formula	case	theory	remark	result
Be on Ru's site in amorphous Ru50Zr50	mean over sites	DFT (r2SCAN)	a learned potential made the glass	atomic magnetic moment of Be 0 μ_B; distance between Be and the closest atom 2.45 Å
excess Be atom in non-crystalline TaB2	relaxed from the largest voids, mean over sites	DFT (r2SCAN)	a learned potential made the glass	local magnetic moment of Be in the relaxed position 0 μ_B; shortest Be–X distance (X = any atom), relaxed geometry 1.91 Å